Computed values

half-Heusler ThPtSn
functional: r²SCAN
crystal density: 11.55 g/cm3
decomposition energy ΔE_d (compound minus competing phases): -110 meV atom⁻¹
cohesion energy: 6.14 eV/atom

PbSb2O6-type CaSb2O6 (P-31m)
functional: r²SCAN
crystal density: 5.24 g/cm3
decomposition energy ΔE_d (compound minus competing phases): -78 meV atom⁻¹
cohesion energy: 4.76 eV/atom

MgNi2O4 (Imma)
functional: r²SCAN
maximum magnetic moment on an individual atom: 1.57 μ_B
magnetic polarization J: 0.00 T
E(lowest non-FM order) − E(FM): -183 meV per magnetic atom

gadolinium nickel hydride (GdNi5H3) (P31m)
functional: r²SCAN
modulus of elasticity in shear: 34 GPa
E: 95 GPa

cesium indium hydride (Cs2InH3) (P-3m1)
functional: HSEsol
calculated direct band gap: 1.60 eV
crystal density: 3.87 g/cm3
decomposition energy ΔE_d (compound minus competing phases): 27 meV atom⁻¹

sodium tantalum selenide (NaTaSe2) (P63/mmc)
functional: HSE06
calculated bandgap energy: 0.9 eV

NaAlGe2O6 clinopyroxene
functional: r²SCAN
crystal density: 4.37 g/cm3
decomposition energy ΔE_d (compound minus competing phases): 0 meV atom⁻¹
cohesion energy: 5.20 eV/atom

lithium manganese nickel silicide (LiMnNiSi) (P4/nmm)
functional: r²SCAN
average volume per atom: 12 Å^3/atom